{"compound": "CoPt3", "space_group": "I4/mmm", "system": "(100) surface, 3.8 Å film", "method": "DFT-PBEsol", "average DOS within approximately ±0.2 eV of the Fermi level [states/eV per atom]": 1.728, "spin polarization around the Fermi energy [%]": -47.12, "maximum local spin moment [μB]": 2.168}